At the MACE-MPA-0 (machine-learned potential) level, Ta2HfC3 (P-3m1) shows a bulk modulus of 353 GPa.
In experiments on CdS (sphalerite, F-43m) at ambient pressure, the band gap is 2.4 eV. At the GW (G0W0@PBE) level, zinc-blende CdS (F-43m) (8 GPa) shows a calculated band gap of 2.2 eV.